Computed values

Pb2HfZrO6 in P1, at 1.5 GPa; PET-OMat-S (machine-learned potential) (remark: without LO-TO splitting); top zone-centre optical mode 765 cm⁻¹
Sn7Ge3Si2 in P3m1; DFT-HSE06; volume per atom 29.3 A^3/atom
In3AlSbAs3 in Pmm2, at 2 GPa; DFT-r2SCAN; volume per atom 27.7 A^3/atom
Sc2FeCuCo4C2 in I4/mmm; DFT-r2SCAN; theoretical band gap E_g 0.00 eV